Calculated properties

Compound; Space group; System; Functional; Remark; Result
gas-phase reaction Pt(CH3)2(COD) + AlH(CH3)2 → PtH(CH3)(COD) + Al(CH3)3; -; cod: 1,5-cyclooctadiene; PBE0-D3(BJ)//ωB97X-D3(BJ); not checked against measurements; enthalpy of reaction at 298 K -39.8 kJ/mol
H2O adsorbed on Ru(0001) precovered with 2.9 CH2CHCH2 per nm²; -; 1.02 nm² cell; optB88-vdW//rev-vdW-DF2; the same calculation in rev-vdW-DF2 missed its lab check on clean surfaces; ΔE_ads (negative for stable adsorption) -0.44 eV
wurtzite AlN; P6_3mc; H_i-N_i, charge +1, C1 symmetry, atom: the defect's N, with 1 H, 1 N and 2 Al as neighbours; r²SCAN; -; "on-site force constant along the stiffest axis (all other atoms fixed) 51.1 eV/Å²; middle eigenvalue of the on-site force-constant matrix with all other atoms held fixed 40.2 eV/Å²; lowest eigenvalue of the single-atom Hessian (all other atoms frozen) 20.8 eV/Å²"
bare Ag(111); -; ordered monolayer of the alcohol C10H5F17O (R-OH → RO* + ½ H2, R = 1H,1H,2H,2H-perfluorodecyl), 2.78 molecules per nm², 1 per cell; optB88-vdW on rev-vdW-DF2 geometries; "not checked against measurements; noisy by about 0.05 eV"; bare-substrate work function 4.79 eV
MgO; Fm-3m; Ti_Mg-V_O, charge 0, spin 1, about C4v symmetry, nucleus: O with 5 Mg at 2.08 to 2.12 Å and 1 Ti at 2.14 Å, 2.14 Å from the atom with the most spin, mean of 4 alike; DD-PBE0 on HSE06 geometries; -; "¹⁷O hyperfine coupling (A_xx + A_yy + A_zz)/3 -0.61 MHz; A_dip(¹⁷O) (A∥ = A_iso + 2A_dip) -2.45 MHz; electric quadrupole interaction constant eQV_zz/h of O-17 0.69 MHz; spin-up minus spin-down electron count in the atom's Voronoi cell 0.038 electrons"
Hf_Ta in a-Ru37Ta37N26; -; mean over sites; PBEsol on r²SCAN geometries; "not checked against measurements; a learned potential made the glass; only 2 sites gave a value; sites were chosen for an easy hop of the host's atom"; "E_bind to an adjacent Ta vacancy (> 0 for attraction) -0.07 eV; E_m into a neighbouring V_Ta 1.28 eV; vacancy-hop activation energy relative to Ta self-diffusion (migration barrier difference minus binding energy) -0.21 eV"
wurtzite OZn; -; Ag_Zn-Sn_Zn, charge +2, spin 1/2, about C1 symmetry, nucleus: Zn with 4 O at 1.94 to 2.00 Å, 3.05 Å from the atom with the most spin; PBEsol on HSE06 geometries; the sign means little, as η is near 1; C_Q(⁶⁷Zn) -6.40 MHz
a-In–Ga–Zn–O with cation ratio In:Ga:Zn = 1:1:2; -; "O atom (bonded to 1 In, 1 Ga and 1 Zn; to 1 In, 1 Ga and 2 Zn without the defect; 3.56 Å from the defect) at an O vacancy (charge +2; the missing O was bonded to 1 Ga and 3 Zn; nearest metals Zn at 2.1 Å, Zn at 2.3 Å, Ga at 2.9 Å, Zn at 2.9 Å and Zn at 3.4 Å)"; HSE06 on r²SCAN geometries; "such values missed their lab check; a learned potential made the glass"; ¹⁷O quadrupolar coupling constant C_Q 6.44 MHz
product complex of the gas-phase ligand exchange Mo((CH3)3CN)2Cl2 + AlH3 → MoH((CH3)3CN)2Cl + AlH2Cl; -; singlet; ωB97X-D3(BJ); -; "S_rel (298 K, 1 bar, separated reactants as zero) -170.4 J/(mol K); length of the additional Mo-Al bond between the two reactants 2.77 angstrom; Mayer bond order for the additional inter-reactant Mo-Al bond 0.24; length of the additional Mo-H bond between the two reactants 1.99 angstrom; Mayer bond order for the additional inter-reactant Mo-H bond 0.38; length of the additional N-Al bond between the two reactants 1.94 angstrom"
(101)-twinned MnP-type NiSi with Si replaced by Co at the twin boundary; -; 1.98 solute atoms per nm²; r²SCAN + Landauer transport; "this method missed its lab check on pure metals' clean boundaries; a lower structure may exist; what a magnetic solute adds depends strongly on the functional; may not be converged"; "solute-induced increase in specific grain boundary resistance 1.19 fΩ m²; Sharvin-corrected specific resistance 2.86 fΩ m²; average electron reflection coefficient 64.2 %; Landauer conductance divided by cross-sectional area 0.2240 ×10¹⁵ S/m²"
non-crystalline Ga-Zn oxide of metal composition Ga:Zn = 1:5; -; "O atom (neighbours Zn at 1.90 Å (which has 3 O), Zn at 1.92 Å (3 O), Zn at 1.97 Å (4 O), Zn at 2.08 Å (4 O); 2.61 Å from the defect) at an O vacancy (charge +2; the missing O was bonded to 1 Ga and 3 Zn; nearest metals Zn at 2.3 Å, Zn at 2.4 Å, Ga at 2.7 Å, Zn at 2.7 Å and Zn at 3.2 Å), 1 eV broadening, energy scale calibrated to ZnO's measured peak"; r²SCAN with half a core hole; "such values missed their lab check; a learned potential made the glass"; "oxygen K-edge XAS onset (0.25 Mb cross-section threshold) 532.50 eV; spectral centroid E_c of the oxygen K-edge absorption in the range 528 to 548 eV 538.68 eV; O K-edge absorption peak energy (single peak) 535.0 eV"
non-crystalline In-Ga oxide of metal composition In:Ga = 2:1; -; O atom (bonded to 2 In and 2 Ga at 1.90 to 2.22 Å), defect-free, quenched sample 8; HSE06 on r²SCAN geometries; "such values missed their lab check; a learned potential made the glass"; ¹⁷O quadrupolar coupling constant C_Q 2.59 MHz
decomposition of surface-bound MoF6 to surface-bound MoF5 and F on Si-terminated Mo3Si(110) bearing an F precoverage of 14.8 per nm²; -; 1.35 nm² cell; harmonic transition-state theory on RPBE//rev-vdW-DF2; "the layer has a lower arrangement that the search missed; the saddle has no imaginary mode on a rigid slab; the surface itself rearranges; the layer rearranges into a higher form than its reference, and a lower one may exist; may include a further rebuilding of the surface; any barrier to entering the layer is left out"; log10 γ (reaction probability per gas-phase collision with the surface, no blocking by the layer, 300 °C) -13.9
4H-SiC; P63mc; Ca on Si's site, 4H polytype, charge +1, spin 3/2, on the quasi-cubic site of Si, about Cs symmetry, nucleus: Si with 4 C at 1.83 to 1.89 Å, 3.85 Å from the atom with the most spin, mean of 4 alike; PBEsol on HSE06 geometries; "a state with opposed spins is lower; the ground state is unsure"; spin-up minus spin-down electron count in the atom's Voronoi cell 0.008 electrons
monoclinic ZrO2; P21/c; Al on Zr's site next to La on Zr's site, charge -1, spin 1/2, about C1 symmetry, nucleus: Zr with 7 O at 2.08 to 2.22 Å, 3.1 Å from the atom with the most spin; DD-PBE0 on HSE06 geometries; this charge is never the stable one; "C_Q(⁹¹Zr) -21.9 MHz; spin-up minus spin-down electron count in the atom's Voronoi cell -0.005 electrons"
alpha-Al2O3; R-3c; Mg_Al-Si_Al, charge +1, spin 1/2, about C1 symmetry, nucleus: O with 4 Al at 1.88 to 2.04 Å, 2.47 Å from the atom with the most spin; PBEsol on HSE06 geometries; -; "¹⁷O hyperfine coupling (A_xx + A_yy + A_zz)/3 -12.0 MHz; A_dip(¹⁷O) (A∥ = A_iso + 2A_dip) -28.9 MHz; electric quadrupole interaction constant eQV_zz/h of O-17 -1.38 MHz; spin-up minus spin-down electron count in the atom's Voronoi cell 0.179 electrons"